Zirconium atoms randomly occupying scandium lattice sites in Al3Sc [No. 221] (23% of Sc sites, equivalent to 5.8 per 100 total lattice sites) was studied in PBEsol, where its closest Zr···Zr contact equals 4.05 Å, its minimum interatomic distance r_min for Zr-Sc pairs equals 4.06 Å, its minimum interatomic distance r_min for Zr-Al pairs equals 2.87 Å, its closest Sc···Sc contact equals 4.06 Å, its minimum interatomic distance r_min for Sc-Al pairs equals 2.86 Å and its closest Al···Al contact equals 2.86 Å.